| Compound | Symmetry | Functional | σ_abs/V for a small spherical nanoparticle in water at λ = 400–700 nm [μm²/μm³] | σ_abs/V for a small spherical nanoparticle in water at λ = 700–1350 nm [μm²/μm³] |
|---|---|---|---|---|
| Sr2Pt4GaAl3 | P-4m2 | DFT-r2SCAN | 29 | 4.8 |